DFT results

When ZnCdNi4O8 (F-43m) is calculated with WC (remark: doubtful: it includes the strain energy of another functional's geometry), the energy of mixing from CdNi2O4 and ZnNi2O4 in the Fd-3m structure is 12.85 meV/atom.